{"formula": "In₃ScLi₄Si₈O₂₄", "sg": "P2, no. 3", "xc": "DFT-r2SCAN", "mean Bader basin volume (Li) [Å³]": 3.4, "mean Bader basin volume (Sc) [Å³]": 8.3, "mean Bader basin volume (In) [Å³]": 11.3, "mean Bader basin volume (Si) [Å³]": 2.8, "mean Bader basin volume (O) [Å³]": 15.4}
{"formula": "Al₄Pt₃NiY₂", "sg": "P-4m2, no. 115", "xc": "DFT-r2SCAN", "mean Bader basin volume (Y) [Å³]": 15.4, "mean Bader basin volume (Ni) [Å³]": 18.8, "mean Bader basin volume (Pt) [Å³]": 33.2, "mean Bader basin volume (Al) [Å³]": 7.3}
{"formula": "NbMnNi14", "sg": "P4/mmm", "xc": "DFT-r2SCAN", "mean Bader basin volume (Nb) [Å³]": 12.0, "mean Bader basin volume (Mn) [Å³]": 10.0, "mean Bader basin volume (Ni) [Å³]": 11.1}
{"formula": "Al₂CuMn", "sg": "P4/mmm, no. 123", "xc": "DFT-r2SCAN", "mean Bader basin volume (Mn) [Å³]": 15.7, "mean Bader basin volume (Cu) [Å³]": 17.0, "mean Bader basin volume (Al) [Å³]": 10.2}
{"formula": "CsNaGe2", "sg": "P21/c", "xc": "DFT-r2SCAN", "mean Bader basin volume (Cs) [Å³]": 42.5, "mean Bader basin volume (Na) [Å³]": 10.6, "mean Bader basin volume (Ge) [Å³]": 38.1}
{"formula": "GeIrSe", "sg": "P21", "xc": "DFT-r2SCAN", "mean Bader basin volume (Ge) [Å³]": 15.4, "mean Bader basin volume (Ir) [Å³]": 18.9, "mean Bader basin volume (Se) [Å³]": 19.8}
{"formula": "Ti4Mn5Al", "sg": "P4/mmm", "xc": "DFT-r2SCAN", "mean Bader basin volume (Ti) [Å³]": 10.5, "mean Bader basin volume (Mn) [Å³]": 17.0, "mean Bader basin volume (Al) [Å³]": 11.8}
{"formula": "Ru₂NiBa₃O₉", "sg": "P-3m1, no. 164", "xc": "r2SCAN+U", "mean Bader basin volume (Ba) [Å³]": 20.5, "mean Bader basin volume (Ni) [Å³]": 8.7, "mean Bader basin volume (Ru) [Å³]": 9.7, "mean Bader basin volume (O) [Å³]": 11.6}
{"formula": "YbSiF₇", "sg": "P2₁, no. 4", "xc": "DFT-r2SCAN", "mean Bader basin volume (Yb) [Å³]": 11.6, "mean Bader basin volume (Si) [Å³]": 2.3, "mean Bader basin volume (F) [Å³]": 13.2}
{"formula": "Sc3MoC3", "sg": "Cmcm", "xc": "DFT-r2SCAN", "mean Bader basin volume (Sc) [Å³]": 10.1, "mean Bader basin volume (Mo) [Å³]": 20.4, "mean Bader basin volume (C) [Å³]": 15.8}
{"formula": "Ca₅TiSn₄B₁₀O₃₀", "sg": "P-1, no. 2", "xc": "DFT-r2SCAN", "mean Bader basin volume (Ca) [Å³]": 11.9, "mean Bader basin volume (Ti) [Å³]": 6.8, "mean Bader basin volume (Sn) [Å³]": 9.6, "mean Bader basin volume (B) [Å³]": 1.5, "mean Bader basin volume (O) [Å³]": 14.2}
{"formula": "brackebuschite (Pb₂MnV₂O₉H)", "xc": "r2SCAN+U", "mean Bader basin volume (Pb) [Å³]": 20.7, "mean Bader basin volume (Mn) [Å³]": 7.8, "mean Bader basin volume (V) [Å³]": 7.4, "mean Bader basin volume (O) [Å³]": 14.3, "mean Bader basin volume (H) [Å³]": 1.4}
{"formula": "Cu₂SrTe₂", "sg": "P-3m1, no. 164", "xc": "r2SCAN+rVV10", "mean Bader basin volume (Sr) [Å³]": 19.4, "mean Bader basin volume (Cu) [Å³]": 16.6, "mean Bader basin volume (Te) [Å³]": 36.3}
{"formula": "OsSc₃C₄", "sg": "Immm, no. 71", "xc": "DFT-r2SCAN", "mean Bader basin volume (Sc) [Å³]": 9.3, "mean Bader basin volume (Os) [Å³]": 17.2, "mean Bader basin volume (C) [Å³]": 11.7}
{"formula": "CH₆Cl₅Hg₂N₃", "sg": "C222₁, no. 20", "xc": "r2SCAN+rVV10", "mean Bader basin volume (Hg) [Å³]": 21.9, "mean Bader basin volume (C) [Å³]": 4.3, "mean Bader basin volume (N) [Å³]": 16.7, "mean Bader basin volume (H) [Å³]": 3.2, "mean Bader basin volume (Cl) [Å³]": 30.1}
{"formula": "AgPd4Te8", "sg": "F-43m", "xc": "r2SCAN+rVV10", "mean Bader basin volume (Ag) [Å³]": 24.8, "mean Bader basin volume (Pd) [Å³]": 17.9, "mean Bader basin volume (Te) [Å³]": 32.6}
{"formula": "Sn₃GaCu₄La₂", "sg": "P-4m2, no. 115", "xc": "DFT-r2SCAN", "mean Bader basin volume (La) [Å³]": 23.0, "mean Bader basin volume (Cu) [Å³]": 16.9, "mean Bader basin volume (Ga) [Å³]": 19.3, "mean Bader basin volume (Sn) [Å³]": 24.5}
{"formula": "Ti₇Zr₅O₂₄", "sg": "Pc, no. 7", "xc": "DFT-r2SCAN", "mean Bader basin volume (Zr) [Å³]": 9.9, "mean Bader basin volume (Ti) [Å³]": 6.9, "mean Bader basin volume (O) [Å³]": 12.0}
{"formula": "RhNiNa₄O₆", "sg": "C2, no. 5", "xc": "r2SCAN+U", "mean Bader basin volume (Na) [Å³]": 7.5, "mean Bader basin volume (Ni) [Å³]": 8.3, "mean Bader basin volume (Rh) [Å³]": 10.5, "mean Bader basin volume (O) [Å³]": 13.4}
{"formula": "Ca₅P₃", "sg": "P6₃/mcm, no. 193", "xc": "DFT-r2SCAN", "mean Bader basin volume (Ca) [Å³]": 15.2, "mean Bader basin volume (P) [Å³]": 38.2}
{"formula": "Ni5ZnAl4", "sg": "P4/mmm", "xc": "DFT-r2SCAN", "mean Bader basin volume (Ni) [Å³]": 16.6, "mean Bader basin volume (Zn) [Å³]": 11.4, "mean Bader basin volume (Al) [Å³]": 5.7}
{"formula": "FeHPO₄", "sg": "Pnma, no. 62", "xc": "r2SCAN+U", "mean Bader basin volume (Fe) [Å³]": 11.4, "mean Bader basin volume (H) [Å³]": 1.1, "mean Bader basin volume (P) [Å³]": 2.7, "mean Bader basin volume (O) [Å³]": 14.4}
{"formula": "RuMg₂Y₂", "sg": "I4/mmm, no. 139", "xc": "DFT-r2SCAN", "mean Bader basin volume (Y) [Å³]": 18.1, "mean Bader basin volume (Mg) [Å³]": 26.4, "mean Bader basin volume (Ru) [Å³]": 30.3}
{"formula": "GaMn₅V₄", "sg": "P4/mmm, no. 123", "xc": "DFT-r2SCAN", "mean Bader basin volume (V) [Å³]": 12.0, "mean Bader basin volume (Mn) [Å³]": 14.7, "mean Bader basin volume (Ga) [Å³]": 15.6}